DFT results

niobium(III) iodide (No. 193)
functional: r2SCAN+rVV10
formation energy: -0.58 eV/atom

mercury polonide (No. 152)
functional: r2SCAN+rVV10
shear modulus: 13 GPa
Young's modulus: 33 GPa

Mn<sub>4</sub>Ni<sub>3</sub>Cu<sub>3</sub>Si<sub>2</sub> (No. 187)
functional: r2SCAN
largest atomic moment: 3.92 μB
magnetisation: 0.00 T
size of the spin polarisation at Fermi level: 0.0 %
lead of parallel spins over the best other order: -62 meV per magnetic atom

EuB2O3F2 (P321)
functional: r2SCAN
volume: 9.7 Å³/atom